With optB88-vdW//rev-vdW-DF2, we obtain for HCOOH* → HCO* + OH* on C2H5/Ru(10-15) (C2H5 precoverage = 5.9 nm⁻²) (cell cross-section 1.35 nm^2) (remark: the same calculation in rev-vdW-DF2 missed its lab check on clean surfaces' barriers; the layer has a lower arrangement that the search missed; the barrier may be too high, as the path starts above the reactants' lowest state; the layer rearranges into a higher form than its reference, and a lower one may exist; the search may have missed a lower arrangement of the layer; any barrier to entering the layer is left out) an energy of the transition state relative to the gas-phase reactant of 0.07 eV.
With r2SCAN+rVV10//rev-vdW-DF2, we obtain for the reaction Ir(EtCp)(chd)* → Ir(cyclo[CH2CHCHCHCHCH])(EtCp)* + H* on Ir(111) precovered with 5.6 CO per nm² (1.61 nm² cell, chd: 1,3-cyclohexadiene) (remark: the same calculation in rev-vdW-DF2 missed its lab check on clean surfaces' barriers; any barrier to entering the layer is left out) an energy of the transition state relative to the gas-phase reactant of -0.90 eV.
With r2SCAN+rVV10//rev-vdW-DF2, we obtain for the reaction Rh(hfac)(CO)2* → Rh(CO)2* + hfac* on Rh(111) precovered with 10.2 Si per nm² (1.57 nm² cell, hfac: hexafluoroacetylacetonate) (remark: the same calculation in rev-vdW-DF2 missed its lab check on clean surfaces' barriers; the slab's lower magnetic state isn't used) an energy of the transition state relative to the gas-phase reactant of -3.56 eV.
Calculations on the reaction BH3* → BH2* + H* on Mo(321) precovered with 1.8 acac per nm² (1.67 nm² cell, acac: acetylacetonate) with rev-vdW-DF2 (remark: this method missed its lab check on clean surfaces' barriers; the layer has a lower arrangement that the search missed; any barrier to entering the layer is left out) yield an energy of the transition state relative to the gas-phase reactant of -2.98 eV.